| Crystal | Space group | Theory | Atomic volume [Å3/atom] |
|---|---|---|---|
| orthorhombic TaNb2Hg6In3 | Cmmm | BEEF-vdW | 24.7 |